DFT results

r²SCAN predicts that monoclinic Ca2LaIrO6 (P2_1/c) has a shear modulus of 50.8 GPa, a Young's modulus of 135 GPa, a Poisson ratio of 0.33, a density of 6.15 g/cm³, a hydrostatic bulk modulus of 128 GPa and a universal anisotropy index of 0.43.

r²SCAN gives hexagonal UPtIn (P-62m) a shear modulus of 42.7 GPa, a Young's modulus of 114 GPa, a Poisson ratio of 0.33, a density of 13.6 g/cm³, a hydrostatic bulk modulus of 109 GPa and a universal anisotropy index of 0.70.

r²SCAN gives tetragonal Ti2IrSi2 (P4/mbm) a shear modulus of 127 GPa, a Young's modulus of 313 GPa, a Poisson ratio of 0.23, a density of 7.84 g/cm³, a hydrostatic bulk modulus of 190 GPa and a universal anisotropy index of 0.14.

r²SCAN+U gives spinel Li2ZnMn3O8 a shear modulus of 71.1 GPa, a Young's modulus of 183 GPa, a Poisson ratio of 0.29, a density of 4.55 g/cm³, a hydrostatic bulk modulus of 142 GPa and a universal anisotropy index of 0.44. In the lab, Li2ZnMn3O8 (ordered spinel) shows a density of 4.5 g/cm³ (X-ray density).

r²SCAN predicts that cubic ScHfIrZn (F-43m) has a shear modulus of 61.6 GPa, a Young's modulus of 163 GPa, a Poisson ratio of 0.32, a density of 11.4 g/cm³, a hydrostatic bulk modulus of 150 GPa and a universal anisotropy index of 0.20.

r²SCAN+rVV10 gives triclinic (C4H6O2N2)(C2H2O4)·2H2O (P-1) a shear modulus of 8.0 GPa, a Young's modulus of 21.4 GPa, a Poisson ratio of 0.33, a density of 1.67 g/cm³, a hydrostatic bulk modulus of 16.9 GPa and a universal anisotropy index of 6.5.

r²SCAN predicts that triclinic Pr2Mn3Sb4S12 (P-1) has a shear modulus of 25.0 GPa, a Young's modulus of 62.5 GPa, a Poisson ratio of 0.25, a density of 4.62 g/cm³, a hydrostatic bulk modulus of 39.8 GPa and a universal anisotropy index of 0.37.

r²SCAN predicts that tetragonal MgZr2Cu2 (P4_2/mnm) has a shear modulus of 40.1 GPa, a Young's modulus of 107 GPa, a Poisson ratio of 0.33, a density of 6.18 g/cm³, a hydrostatic bulk modulus of 106 GPa and a universal anisotropy index of 0.24.

r²SCAN gives Zr5Ga2Bi (I4/mcm) a shear modulus of 62.0 GPa, a Young's modulus of 157 GPa, a Poisson ratio of 0.27, a density of 7.85 g/cm³, a hydrostatic bulk modulus of 113 GPa and a universal anisotropy index of 0.05.

r²SCAN gives tetragonal CuAgZn5 (P4/mmm) a shear modulus of 36.4 GPa, a Young's modulus of 97.1 GPa, a Poisson ratio of 0.33, a density of 7.88 g/cm³, a hydrostatic bulk modulus of 97.2 GPa and a universal anisotropy index of 1.6.

r²SCAN predicts that tetragonal TaNiPd6 (I4/mmm) has a shear modulus of 78.5 GPa, a Young's modulus of 208 GPa, a Poisson ratio of 0.33, a density of 12.5 g/cm³, a hydrostatic bulk modulus of 199 GPa and a universal anisotropy index of 0.49.

r²SCAN predicts that antiperovskite Ca3PbO has a shear modulus of 50.4 GPa, a Young's modulus of 117 GPa, a Poisson ratio of 0.16, a density of 5.04 g/cm³, a hydrostatic bulk modulus of 58.0 GPa and a universal anisotropy index of 0.05.

r²SCAN predicts that Ni2Pt7 (P-31m) has a shear modulus of 86.4 GPa, a Young's modulus of 232 GPa, a Poisson ratio of 0.34, a density of 18.8 g/cm³, a hydrostatic bulk modulus of 247 GPa and a universal anisotropy index of 0.34.

r²SCAN predicts that rhombohedral MgIn4SnS8 (R3m) has a shear modulus of 18.6 GPa, a Young's modulus of 51.1 GPa, a Poisson ratio of 0.37, a density of 4.29 g/cm³, a hydrostatic bulk modulus of 65.9 GPa and a universal anisotropy index of 1.5.

r²SCAN predicts that hexagonal LaAu2 (P6/mmm) has a shear modulus of 15.3 GPa, a Young's modulus of 43.2 GPa, a Poisson ratio of 0.41, a density of 12.1 g/cm³, a hydrostatic bulk modulus of 74.8 GPa and a universal anisotropy index of 2.1.

r²SCAN gives orthorhombic Y2Rh2Ir3B4 (Fmmm) a shear modulus of 111 GPa, a Young's modulus of 284 GPa, a Poisson ratio of 0.28, a density of 11.1 g/cm³, a hydrostatic bulk modulus of 218 GPa and a universal anisotropy index of 0.25.

r²SCAN predicts that cubic SrAl7 (Fm-3m) has a shear modulus of 43.1 GPa, a Young's modulus of 105 GPa, a Poisson ratio of 0.22, a density of 3.01 g/cm³, a hydrostatic bulk modulus of 61.9 GPa and a universal anisotropy index of 0.27.

r²SCAN gives monoclinic Sc3S4 (C2/m) a shear modulus of 50.1 GPa, a Young's modulus of 121 GPa, a Poisson ratio of 0.21, a density of 3.10 g/cm³, a hydrostatic bulk modulus of 69.3 GPa and a universal anisotropy index of 0.35.

r²SCAN predicts that tetragonal PdPt4Cu (P4/mmm) has a shear modulus of 64.9 GPa, a Young's modulus of 178 GPa, a Poisson ratio of 0.37, a density of 18 g/cm³, a hydrostatic bulk modulus of 234 GPa and a universal anisotropy index of 0.72.

r²SCAN gives orthorhombic Y3Ni4Zn2 (Amm2) a shear modulus of 32.3 GPa, a Young's modulus of 87.4 GPa, a Poisson ratio of 0.35, a density of 6.82 g/cm³, a hydrostatic bulk modulus of 98.3 GPa and a universal anisotropy index of 0.40.

r²SCAN predicts that hexagonal YScPt4Ga2 (P-6m2) has a shear modulus of 47.8 GPa, a Young's modulus of 130 GPa, a Poisson ratio of 0.36, a density of 12.2 g/cm³, a hydrostatic bulk modulus of 150 GPa and a universal anisotropy index of 0.13.

r²SCAN gives Ca2PdAu3Al4 (P-4m2) a shear modulus of 23.5 GPa, a Young's modulus of 64.7 GPa, a Poisson ratio of 0.38, a density of 7.44 g/cm³, a hydrostatic bulk modulus of 86.8 GPa and a universal anisotropy index of 1.6.

r²SCAN+rVV10 gives orthorhombic BaZnCl4 (Pnna) a shear modulus of 10.3 GPa, a Young's modulus of 27.3 GPa, a Poisson ratio of 0.33, a density of 3.41 g/cm³, a hydrostatic bulk modulus of 26.3 GPa and a universal anisotropy index of 0.87.

r²SCAN predicts that monoclinic Bi2(SeO3)3 (P2_1/c) has a shear modulus of 21.0 GPa, a Young's modulus of 50.7 GPa, a Poisson ratio of 0.21, a density of 6.07 g/cm³, a hydrostatic bulk modulus of 27.7 GPa and a universal anisotropy index of 1.4.

r²SCAN+rVV10 predicts that Ba4InO2 (Ima2) has a shear modulus of 9.8 GPa, a Young's modulus of 26.3 GPa, a Poisson ratio of 0.34, a density of 5.28 g/cm³, a hydrostatic bulk modulus of 26.5 GPa and a universal anisotropy index of 4.0.

r²SCAN+U predicts that cubic YCrF6 (Fm-3m) has a shear modulus of 40.5 GPa, a Young's modulus of 107 GPa, a Poisson ratio of 0.31, a density of 3.12 g/cm³, a hydrostatic bulk modulus of 95.9 GPa and a universal anisotropy index of 6.6.

r²SCAN gives orthorhombic Sc4CS (Imma) a shear modulus of 44.4 GPa, a Young's modulus of 111 GPa, a Poisson ratio of 0.25, a density of 3.19 g/cm³, a hydrostatic bulk modulus of 74.6 GPa and a universal anisotropy index of 0.81.

r²SCAN gives orthorhombic Bi2CuAlS5 (Cmc2_1) a shear modulus of 18.1 GPa, a Young's modulus of 44.7 GPa, a Poisson ratio of 0.23, a density of 5.59 g/cm³, a hydrostatic bulk modulus of 22.1 GPa and a universal anisotropy index of 2.3.

r²SCAN predicts that tetragonal ScMnNiP2 (I-4m2) has a shear modulus of 62.6 GPa, a Young's modulus of 162 GPa, a Poisson ratio of 0.30, a density of 5.41 g/cm³, a hydrostatic bulk modulus of 134 GPa and a universal anisotropy index of 0.12.

r²SCAN+rVV10 predicts that monoclinic HgSn3SbP (P2_1/m) has a shear modulus of 14.7 GPa, a Young's modulus of 38.9 GPa, a Poisson ratio of 0.33, a density of 7.26 g/cm³, a hydrostatic bulk modulus of 37.6 GPa and a universal anisotropy index of 2.9.

r²SCAN predicts that orthorhombic VFeNiIr (Pmmm) has a shear modulus of 123 GPa, a Young's modulus of 312 GPa, a Poisson ratio of 0.26, a density of 12 g/cm³, a hydrostatic bulk modulus of 220 GPa and a universal anisotropy index of 0.85.

r²SCAN predicts that monoclinic Ta2Nb9 (C2/m) has a shear modulus of 32.3 GPa, a Young's modulus of 91.5 GPa, a Poisson ratio of 0.42, a density of 10 g/cm³, a hydrostatic bulk modulus of 180 GPa and a universal anisotropy index of 1.2.